## WPd4 (R-3m)
HSE06 results
density of states within about 0.2 eV of the Fermi energy: 0.759 states/eV per atom

## Zr3Ga2 (P4/mbm)
LDA results
density of states within about 0.2 eV of the Fermi energy: 1.128 states/eV per atom

## Sr2Pd2Al (Fdd2), +2% biaxial strain in the (001) plane
LDA results
density of states within about 0.2 eV of the Fermi energy: 0.553 states/eV per atom

## Co3Ni7 (Amm2), uniaxial strain ε = +1% along [100]
r²SCAN results
density of states within about 0.2 eV of the Fermi energy: 0.927 states/eV per atom
near-E_F spin polarization: -69.18 %
largest atomic spin magnetic moment: 1.949 μB

## BaHgZn2 (R3m), on the lattice of BaMgZn2
r²SCAN results
density of states within about 0.2 eV of the Fermi energy: 0.730 states/eV per atom
mean Fermi velocity ⟨v_F⟩: 4.742 10⁵ m/s

## Cu5Ge (R32), uniaxial strain ε = +1.5% along [11-20]
PBEsol results
density of states within about 0.2 eV of the Fermi energy: 0.282 states/eV per atom
energy relative to the unstrained structure: 1.098 meV/atom
tension-positive uniaxial stress: 1.971 GPa

## TiCo2Al2 (R3m), uniaxial strain ε = -3% along [0001]
MS0 results
density of states within about 0.2 eV of the Fermi energy: 0.784 states/eV per atom
near-E_F spin polarization: -19.73 %
largest atomic spin magnetic moment: 1.416 μB

## Sc2AgZn (Pmma), +1.5% biaxial strain in the (001) plane, other dimensions held
r²SCAN results
density of states within about 0.2 eV of the Fermi energy: 0.735 states/eV per atom
energy relative to the unstrained structure: 5.012 meV/atom
mean in-plane stress σ_∥ (positive = tensile): 2.789 GPa